We ran DFT (PBEsol) on Na2NiO2 (space group R-3m) (remark: without LO-TO splitting) and found that its ω_max(Γ) is 441 1/cm. We ran PET-OMat-S (machine-learned potential) on SrNiGe3 (space group I4mm) (remark: without LO-TO splitting) and found that its ω_max(Γ) is 224 1/cm. When In6N3S2O (space group C2/m) is calculated with DFT (PBEsol), the density of states within about 0.4 eV of the Fermi energy is 0.253 states/eV per atom. We ran DFT (LDA) on PtPdSi4 (space group P4/mmm) and found that its lowest zone-center optical phonon frequency (negative if imaginary) is 85.61 1/cm. When Ag2In2SeS3 (space group C2) (+0.5% biaxial strain in the (001) plane) is calculated with HSE12, the atomic volume is 25.6 Å3/atom. When HgPbS2 (space group P-4m2) is calculated with DFT (PBEsol) (remark: doubtful), the ε_∞ (isotropic average) is 8.519 and the polarization-averaged long-wavelength refractive index is 2.919. We ran SCAN+rVV10 on KICl2 (space group P6_3/mmc) and found that its m_e* is 0.81 m₀. We ran SevenNet-l3i5 (machine-learned potential) on NiPtAl2 (space group P4/mmm) (uniaxial strain ε = -0.8% along [001]) (remark: doubtful: it relaxed to a cell whose proportions differ from the given one's by over 8%) and found that its lowest zone-center optical phonon frequency (negative if imaginary) is 26.64 1/cm.